DFT results

Formula	Space group	System	Theory	Remark	Result
Yb₂PdPt₅	I4/mmm	-	DFT-PBEsol	-	average volume per atom 16 Å^3/atom
Fr4TeO5	I4	V substituting for Te, 1 in 4	DFT-HSE06	doubtful: the cell's symmetry or starting geometry may have kept it from a lower structure	calculated largest gap near EF 1.350 eV; calculated gap between the highest occupied and lowest unoccupied levels 1.350 eV; maximum site-projected spin moment 0.276 μB
Bi3GaO6	P21/c	(001) surface, 4.1 Å film	DFT-HSE06	doubtful: it includes the strain energy of another functional's geometry	γ_surf 0.6 J m⁻²
Sc₈P₃S₄	C2/m	neutral P vacancy (V(P)) (site 2 of 2), 30-atom supercell	DFT-PBEsol	-	mean density of states in a window of roughly ±0.4 eV centred on EF 0.451 states/eV per atom